Y2AuP (Cmcm)
functional: r2SCAN meta-GGA
enthalpy of formation: -1.4 eV per atom

CaPbZr2O6 (Pmc21)
functional: r²SCANh
enthalpy of formation: -3.2 eV per atom

Sc₂TeSe₂ (#71)
functional: r²SCAN+rVV10
enthalpy of formation: -1.8 eV per atom

ZrSnO4 (Cmmm)
functional: HSE06 hybrid DFT
enthalpy of formation: -2.6 eV per atom

LaRhIn (#189)
functional: DFT (PBEsol)
enthalpy of formation: -0.7 eV per atom

ferberite (FeWO₄) (#13)
functional: HSE06 hybrid DFT
enthalpy of formation: -2.0 eV per atom
observed: formation enthalpy = -1154.8 kJ/mol (ferberite, 298.15 K)

Mn₂₄Co₅ (#5)
functional: r2SCAN meta-GGA
enthalpy of formation: 0.1 eV per atom

Mg2CdTeSe2 (Cmc21)
functional: HSEsol
enthalpy of formation: -1.1 eV per atom

Mn5O8 (C2/m)
functional: r²SCAN+U
enthalpy of formation: -2.0 eV per atom

FeRh₃Al₄ (#229)
functional: r2SCAN meta-GGA
enthalpy of formation: -0.9 eV per atom

Be(OH)₂ (#19)
functional: r²SCAN+rVV10
enthalpy of formation: -1.9 eV per atom
observed: formation enthalpy = -905 kJ/mol, or -1.88 eV/atom (orthorhombic)

Sr₂BeN₂ (#139)
functional: r2SCAN meta-GGA
enthalpy of formation: -1.0 eV per atom